DFT results

4H-silicon carbide, boron–boron complex (B_C–B_C), 4H polytype, charge -1, spin 1/2, on the quasi-cubic site of C and the quasi-cubic site of C, about Cs symmetry, nucleus: Si with 4 C at 1.88 to 1.89 Å, 4.78 Å from the atom with the most spin, mean of 2 alike
functional: HSE06
net spin on the atom (in its Voronoi cell): 0.008 electrons
net p spin on the atom (in its PAW sphere): 0.004 electrons
net d spin on the atom (in its PAW sphere): 0.002 electrons

CH₃NCH₂ adsorbed on the Si-terminated NiSi₂(111) surface
functional: rev-vdW-DF2
remark: this method missed its lab check on binding energies
harmonic free energy of adsorption at 10 Pa (200 °C): -0.03 eV
harmonic free energy of adsorption at 10 Pa (300 °C): 0.24 eV
harmonic free energy of adsorption at 10 Pa (400 °C): 0.50 eV

aqueous conversion of [Ru(C5H8NO4)(OH)(H2O)3]⁺ (octahedral, doublet, ligand bound by 1 amine N and 1 carboxyl O, protonated at carboxyl O) to [Ru(C5H7NO4)(H2O)3]⁺ (octahedral, doublet, ligand bound by 1 amine N and 2 carboxyl O), balanced by liquid water; ligand, in any protonation state: L-glutamate
functional: ωB97M-V/SMD//B3LYP-D4 with 12 explicit outer waters and a learned potential's vibrations
remark: not checked against measurements; unsure by about 10 kJ/mol
standard Gibbs energy change at 25 °C: 7.0 kJ/mol

sapphire (alumina), cadmium replacing aluminum, most stable geometry for each charge state
functional: HSE06
remark: the supercell may bias an open shell's anisotropy; not checked against measurements
change in formation energy at a hydrostatic volume change of -1.5% (charge 0): 268 meV
change in formation energy at a hydrostatic volume change of +1.5% (charge 0): -262 meV
change in formation energy at -2% biaxial strain in the (001) plane (charge 0): 615 meV
change in formation energy at +2% biaxial strain in the (001) plane (charge 0): -610 meV
change in formation energy at -1% strain under uniaxial stress along [100] in the most favourable orientation (charge 0): 82 meV
change in formation energy at +1% strain under uniaxial stress along [100] in the most favourable orientation (charge 0): -134 meV

reaction Ru(tmm)* → Ru(CH2C(CH)CH2)* + H* on Ru(10-11), tmm: trimethylenemethane
functional: harmonic transition-state theory on rev-vdW-DF2
remark: this method missed its lab check on barriers
log10 of the forward rate constant in s⁻¹ (200 °C): 10.2
log10 of the forward rate constant in s⁻¹ (300 °C): 10.7
log10 of the forward rate constant in s⁻¹ (400 °C): 11.0
log10 of the backward rate constant in s⁻¹ (300 °C, per site at unit coverages): 7.3

decomposition of adsorbed IrO(hfac) to adsorbed IrO and adsorbed hfac on Ir(111), hfac: hexafluoroacetylacetonate
functional: rev-vdW-DF2
remark: this method puts whole depositions too far uphill
reaction energy (each species adsorbed separately): -0.57 eV

regular Si-N bond near the interface of Si3N4 on the polar faces of GaN, 1.1 Å into the amorphous Si3N4 from interface 2, the N face, (000-1), of GaN against Si3N4, total charge 0, reaction: Si-N + HF → Si-F + H-N
functional: RPBE
remark: one path at one site in one model; the bonds that change differ from those named; may include a change elsewhere in the stack; not checked against measurements
energy of the initial state relative to the neutral site alone and HF in the gas: 0.07 eV
energy of the transition state relative to the neutral site alone and HF in the gas: 3.20 eV
energy of the final state relative to the neutral site alone and HF in the gas: 0.34 eV

bare C54-TiSi2(001), tetrakis(dimethylamido)hafnium adsorbed on a full inhibitor layer of pyridine (bound by pyridine → C5H4N* + H*; 3.8 per nm²), less one molecule per cell,, 1.57 nm² cell, gas at 10 Pa
functional: transition-state theory on optB88-vdW//r²SCAN+rVV10
remark: not checked against measurements; the slab has a lower form; with estimated vibrations
log10 of the equilibrium fractional coverage by the intact molecule, ignoring reactions (250 °C): -4.9